Sb2Ga2Se3Te3 in P2/m | r²SCAN+D3(BJ) | average of the 6 shortest interatomic distances from the Sb site: 2.903 Å
SbI3 in C2/m | r²SCAN+rVV10 | average of the 6 shortest interatomic distances from the Sb site: 3.030 Å
GdSbO4 in P2/c | PBEsol | average of the 6 shortest interatomic distances from the Sb site: 2.025 Å
Sb8SeS5Te6 in Pm | r²SCAN+D3(BJ) | average of the 6 shortest interatomic distances from the Sb site: 2.915 Å
SbGaCl6 in C2 | HSE06+D3 | average of the 6 shortest interatomic distances from the Sb site: 2.654 Å
Sb4SSe5 in C2/m | r2SCAN | average of the 6 shortest interatomic distances from the Sb site: 2.908 Å
Ba4Au2SbP in P2/m | PBEsol | average of the 6 shortest interatomic distances from the Sb site: 3.364 Å
BaSbO3 in C2/m | HSE06 | average of the 6 shortest interatomic distances from the Sb site: 2.124 Å
gallium antimonate in P2/c | r2SCAN | average of the 6 shortest interatomic distances from the Sb site: 1.996 Å